Task: estimate the r2SCAN result for MgO3Zn2 (Imm2, No. 44).
Answer: average atomic basin volume of magnesium from Bader analysis 5.0 Å3, average atomic basin volume of zinc from Bader analysis 10.7 Å3 and average atomic basin volume of oxygen from Bader analysis 14.8 Å3

Q: What does r²SCAN+rVV10 give for P2PdSn4 (P2/m, No. 10)?
A: The average atomic basin volume of palladium from Bader analysis is 21.9 Å3, the average atomic basin volume of tin from Bader analysis is 24.4 Å3 and the average atomic basin volume of phosphorus from Bader analysis is 27.7 Å3.

Task: estimate the r2SCAN result for AuC2SnTi4 (P-6m2, No. 187).
Answer: average atomic basin volume of titanium from Bader analysis 9.6 Å3, average atomic basin volume of gold from Bader analysis 24.2 Å3, average atomic basin volume of tin from Bader analysis 25.3 Å3 and average atomic basin volume of carbon from Bader analysis 13.5 Å3

Task: estimate the r2SCAN result for Ir2Si2Zr (P4/nmm, No. 129).
Answer: average atomic basin volume of zirconium from Bader analysis 14.1 Å3, average atomic basin volume of iridium from Bader analysis 23.4 Å3 and average atomic basin volume of silicon from Bader analysis 8.8 Å3